{"compound": "β-silicon nitride", "system": "Ti at an interstitial site (Ti_i)", "method": "r²SCAN", "distance from the Ti atom to its nearest neighbour, N (charge +3) [Å]": 2.18, "distance from the Ti atom to its nearest neighbour, N (charge +2) [Å]": 2.40, "distance from the Ti atom to its nearest neighbour, N (charge +1) [Å]": 2.44, "distance from the Ti atom to its nearest neighbour, N (charge 0) [Å]": 2.45, "distance from the Ti atom to its nearest neighbour, N (charge -1) [Å]": 2.48}
{"compound": "tantalum(V) nitride", "space_group": "Cmcm, orthorhombic", "system": "Ti at an interstitial site (Ti_i)", "method": "DD-RSH-CAM", "remark": "this charge state isn't settled", "distance from the Ti atom to its nearest neighbour, N (charge +4) [Å]": 2.08, "distance from the Ti atom to its nearest neighbour, N (charge +3) [Å]": 2.21, "distance from the Ti atom to its nearest neighbour, N (charge +2) [Å]": 2.24}
{"compound": "h-boron nitride", "space_group": "P6_3/mmc, hexagonal", "system": "Ti-on-B substitution (Ti_B)", "method": "r2SCAN+rVV10", "distance from the Ti atom to its nearest neighbour, N (charge +1) [Å]": 1.82, "displacement of the Ti atom from the lattice site (charge +1) [Å]": 0.99, "distance from the Ti atom to its nearest neighbour, N (charge 0) [Å]": 1.90, "displacement of the Ti atom from the lattice site (charge 0) [Å]": 1.19, "distance from the Ti atom to its nearest neighbour, N (charge -1) [Å]": 1.93, "displacement of the Ti atom from the lattice site (charge -1) [Å]": 1.30}